DFT results

PET-MAD-S 1.6 (machine-learned potential) gives CuAu-ordered AlGaN2 in P-4m2 a volume of 10.9 Å³/atom. r²SCAN+rVV10 predicts that BaCu₂P₄ in No. 70 has a volume of 20.5 Å³/atom. SCAN+rVV10 gives RbKAu₂SeS in No. 38 (+1% isotropic strain within the (001) plane) a volume of 29.6 Å³/atom. r2SCAN predicts that RbI₂ in No. 12 has a volume of 50.6 Å³/atom. r2SCAN predicts that Mg3HgRhNi in C2 has a volume of 17.9 Å³/atom. HISS predicts that ZnAlGaSe₂STe in No. 1 has a volume of 24.9 Å³/atom. PBEsol predicts that LuCoH₆ in No. 166 (+1.5% isotropic strain within the (0001) plane) has a volume of 6.9 Å³/atom. PET-OMAD-S (machine-learned potential) gives Ca₃SnTe₄ in No. 221 a volume of 31.2 Å³/atom. PET-OMAD-S (machine-learned potential) gives InGa₂N₃ in No. 44 (at p = 5 GPa) a volume of 12.3 Å³/atom. WC gives AuAsO₄ in No. 15 (remark: doubtful: it relaxed to a cell whose proportions differ from the given one's by over 8%) a volume of 16.1 Å³/atom. r²SCAN+rVV10 gives TaFeCoSi in No. 216 a volume of 12.3 Å³/atom. r2SCAN gives Y₂CoRu₃P₄ in No. 21 (-1% isotropic strain within the (001) plane) a volume of 14.8 Å³/atom.